First-principles data

Task: estimate the r²SCAN result for MnFe<sub>3</sub>Pt<sub>12</sub> (space group P4/mmm, No. 123).
Answer: manganese electric field gradient (V<sub>zz</sub>) 0.44 ×10²¹ V/m², η<sub>Q</sub>(Mn) 0.00, absolute value of eQV_zz/h at the manganese nucleus 3.49 MHz and highest pure quadrupole resonance frequency of manganese 1.05 MHz